Calculated properties

[DFT (LDA)] (110) Sn2MnTe4 surface [C2/m], t_film = 11.7 Å: WF = 4.78 eV
[hybrid DFT (HSE06)] Ti3GeN [Cmcm], neutral germanium-on-titanium antisite defect (15-fold site), cell size N_atoms = 30: density of states within about 0.4 eV of the Fermi energy = 0.413 states/eV per atom
[rMS-RPBEl] Mg2Rh, film with its surfaces parallel to the (110) planes, thickness ≈ 11 Å, In substituted for the outermost Mg: WF = 4.30 eV
[hybrid DFT (HSE06)] (100) Ni2GaGe2 surface [Pmmn], t_film = 4.0 Å: calculated band gap = 0.00 eV
[DFT (r2SCAN)] (11-20) Cr2SbTe6 surface [P-31m], t_film = 3.5 Å (remark: not the ground state): specific surface energy = 0.37 J/m^2
[DFT (LDA)] YScRhPt [P4mm] (remark: doubtful: it includes the strain energy of another functional's geometry): enthalpy of formation = -1.07 eV atom⁻¹
[r2SCAN+rVV10] VMnIr2 [P4/mmm], neutral missing manganese atom, cell size N_atoms = 32 (remark: doubtful): density of states within about 0.4 eV of the Fermi energy = 0.852 states/eV per atom, spin polarization near the Fermi level = -27.42 %, net μ_spin per cell = 13.77 Bohr magnetons
[hybrid DFT (HSE06)] Mg2Cd4Se5Te [P3m1], Zn substituting for Mg (next to 3 Se and 1 Te), 1 in 8: calculated widest gap in the density of states around E_F = 1.123 eV, calculated energy gap between occupied and unoccupied states = 1.123 eV
[DFT (PBEsol)] La2Zn5Al3 [P-4m2], neutral missing lanthanum atom, cell size N_atoms = 40: density of states within about 0.4 eV of the Fermi energy = 0.456 states/eV per atom
[DFT (PBEsol)] HfNiGe2 [P4/nmm], neutral hafnium-on-nickel antisite defect, 32-atom supercell, referenced to the pure elements: defect formation enthalpy ΔH_f = 1.19 eV
[DFT (r2SCAN)] Zr3TiIn3Se8 [R-3m], neutral interstitial neon atom, cell size N_atoms = 30: max. displacement of host atoms = 0.043 Å
[MACE-MPA-0 (machine-learned potential)] Sr2FeAuO6 [R-3] (remark: not the ground state): elastic stiffness coefficient c44 = 39.97 GPa, Voigt-Reuss-Hill Poisson ratio ν_VRH = 0.389, v_L (polycrystal) = 5.030 km s⁻¹, polycrystalline transverse sound velocity = 2.145 km s⁻¹, Debye temperature from elastic wave velocities = 307.0 K
[hybrid DFT (HSE06)] (110) CsBeCl3 surface [C2/m], t_film = 14.0 Å: mean distance to the closest neighbouring atom = 2.300 Å, extent of the slab's atomic coordinates along the surface normal = 12.57 Å, shortest interatomic distance = 1.948 Å
[MACE-MPA-0 (machine-learned potential)] RuSn3Pb5 [Amm2]: Debye temperature from elastic wave velocities = 106.2 K
[DFT (PBEsol)] (11-20) WMoCr surface [P3m1], t_film = 6.5 Å: specific surface energy = 3.41 J/m^2
[PET-OMAD-S (machine-learned potential)] (110) MgHf3N surface [Cmcm], t_film = 12.5 Å: specific surface energy = 1.95 J/m^2
[hybrid DFT (HSE06)] ordered CuGa0.5Al0.5S2 [Fmm2] (remark: doubtful: a label or description may not fit the structure that was computed): lattice parameter a = 7.430 Å, length of lattice vector b = 7.426 Å
[SevenNet-l3i5 (machine-learned potential)] (010) Rh6NiAl5 surface [Cmmm], t_film = 18.8 Å: specific surface energy = 1.76 J/m^2
[PBEsol0] CsKPdH4 [I-4m2], neutral Pd vacancy, 56-atom cell: calculated widest gap in the density of states around E_F = 3.507 eV, calculated energy gap between occupied and unoccupied states = 3.507 eV
[DFT (r2SCAN)] D024 TiPd3 [P63/mmc], gold on the titanium site (site 2 of 2), substituted fraction x = 1/12 (remark: doubtful): ΔE_sub = 1.53 eV
[DFT (r2SCAN)] (001) Sc2Pd3Au4 surface [C2/m], t_film = 8.0 Å: WF = 4.72 eV
[DFT (PBEsol)] (10-10) Ti2Si surface [P63/mmc], t_film = 11.4 Å: specific surface energy = 2.57 J/m^2
[r2SCAN+rVV10] (11-20) La2NiTiO6 surface [R-3], t_film = 11.1 Å (remark: not the ground state): highest spin magnetic moment among all atomic sites = 1.659 Bohr magnetons
[r2SCAN+SOC] NiAs-type SnCu [P63/mmc], Sb substituting for Sn, 1 in 16: density of states within about 0.4 eV of the Fermi energy = 0.312 states/eV per atom